According to TASK, interstitial oxygen near the interface between amorphous Al₂O₃ and the underlying amorphous SiO₂ (2.0 Å from interface 1 in a-Al₂O₃, coordinated by 1 Al and 1 O in the +1 charge state and by 3 Al in the -2 charge state) (remark: one site in one model; a metastable level in HSE06; the glass itself may hold the carrier; includes a wider rearrangement of the stack; not converged with the cell's size; its depth differs with its charge; the same calculation in HSE06 missed its lab check) has a transition level above valence band of amorphous Al2O3 (0/-1) of 0.43 eV and a transition level above valence band of amorphous Al2O3 (-1/-2) of 0.73 eV.
According to HSE06, a vacant arsenic site near the boundary between the Al₂O₃ overlayer and indium-terminated InAs(001) (8.2 Å into the InAs from interface 2, the lower cation-terminated (001) face of InAs against Al2O3, at a site bonded to 4 In) (remark: one site in one model; one charge is only metastable; this method missed its lab check) has a transition level above valence band of amorphous Al2O3 (+3/+1) of 1.79 eV, a transition level below conduction band of amorphous Al2O3 (+3/+1) of 3.65 eV, a transition level above valence band of InAs (+2/+1) of -0.30 eV, a transition level below conduction band of InAs (+2/+1) of 0.55 eV, a transition level above valence band of amorphous Al2O3 (+2/+1) of 1.49 eV and a transition level below conduction band of amorphous Al2O3 (+2/+1) of 3.95 eV.
At the HSE06 level, V_As near the Al₂O₃/In₀.₅Ga₀.₅As(110) interface (depth 3.1 Å into In₀.₅Ga₀.₅As from interface 1 (top In₀.₅Ga₀.₅As(110)/Al₂O₃ interface), bonded to 2 Ga and 2 In) (remark: one site in one model; includes a wider rearrangement of the stack; not converged with the cell's size; this method missed its lab check) shows a transition level above valence band of amorphous Al2O3 (0/-1) of 4.60 eV and a transition level below conduction band of amorphous Al2O3 (0/-1) of 0.84 eV.